Simulation summary

1. diamond (C), interstitial hydrogen complexed with substitutional magnesium, charge +1, spin 1, about C3v symmetry, nucleus: C with 4 C at 1.52 to 1.55 Å, 2.28 Å from the atom with the most spin, mean of 6 alike: r2SCAN on HSE06 geometries (remark: in a test radical the isotropic part was over 25% off the all-electron value) ¹³C isotropic hyperfine parameter a_iso 14.4 MHz, b(¹³C) (where A∥ = a + 2b) 2.86 MHz
2. 4H-SiC (P6_3mc, #186), magnesium replacing silicon complexed with beryllium replacing silicon, 4H polytype, charge -1, spin 1/2, on the hexagonal site of Si and the hexagonal site of Si, about C1 symmetry, nucleus: C with 4 Si at 1.88 to 1.91 Å, 2.89 Å from the atom with the most spin: PBEsol on HSE06 geometries (remark: may be spin-contaminated) ¹³C isotropic hyperfine parameter a_iso 11.0 MHz, b(¹³C) (where A∥ = a + 2b) 9.62 MHz, Voronoi spin population of the atom 0.088 electrons